First-principles data

r2SCAN+U run on MgCoCr4O8 [I-4m2, No. 119] finished: hole effective mass in the ab plane = 10 m₀, mh* along c = 6.4 m₀
DFT-HSE06 run on Cs2NiO2 [I4/mmm, No. 139] finished: theoretical energy gap = 4.2 eV
DFT-r2SCAN run on Ca2Ni2Al [C2/c, No. 15] finished: interband ε2 at 0.5 eV = 73, interband ε2 at 0.75 eV = 52, interband ε2 at 1 eV = 42, interband ε2 at 1.25 eV = 27, interband ε2 at 1.5 eV = 22, interband ε2 at 2 eV = 16
r2SCAN+rVV10 run on LaZnInSe3 [P2_1/m, No. 11] finished: average volume per atom = 27 A^3/atom
DFT-r2SCAN run on LaPd4Ge [Cmmm, No. 65] finished: bulk modulus B0 = 137 GPa
r2SCAN+rVV10 run on AgScP2S6 [P-31c, No. 163] finished: electron effective mass = 3.10 m₀
DFT-HSE06 run on MgZn4Se5 [P3m1, No. 156] finished: theoretical energy gap = 2.5 eV
DFT-r2SCAN run on Sc3HfCu2 [P4/mmm, No. 123] finished: Sc 3d orbital occupancy per atom = 1.9, occupied Sc 3d band center relative to the Fermi level = -1.61 eV, Hf 5d orbital occupancy per atom = 3.2, occupied Hf 5d band center relative to the Fermi level = -1.06 eV, Cu 3d orbital occupancy per atom = 9.7, occupied Cu 3d band center relative to the Fermi level = -3.39 eV